{"formula": "ZnO", "case": "Ag_Zn defect, charge +1, spin 1, about Cs symmetry, nucleus: Zn with 4 O at 1.95 to 1.99 Å, 3.17 Å from the atom with the most spin, mean of 2 alike", "xc": "HSE06", "remark": "the isotropic part lacks core polarization", "zinc-67 hyperfine interaction along the principal axis of weakest coupling [MHz]": -3.40, "⁶⁷Zn principal hyperfine coupling constant (intermediate in magnitude) [MHz]": -4.01, "⁶⁷Zn principal hyperfine coupling constant (largest in magnitude) [MHz]": -5.43}
{"formula": "InGaZnO4", "sg": "P2/m", "case": "S_O defect, Ga and Zn ordered in rows, charge +3, spin 1/2, on the O site with 3 In and 1 Zn at a mean 2.12 Å, about C1 symmetry, nucleus: Zn with 3 O at 1.85 to 1.99 Å and 1 S at 2.37 Å, 2.37 Å from the atom with the most spin", "xc": "HSE06", "remark": "this charge is never the stable one; the isotropic part lacks core polarization", "zinc-67 hyperfine interaction along the principal axis of weakest coupling [MHz]": 3.14, "⁶⁷Zn principal hyperfine coupling constant (intermediate in magnitude) [MHz]": -4.41, "⁶⁷Zn principal hyperfine coupling constant (largest in magnitude) [MHz]": -7.86}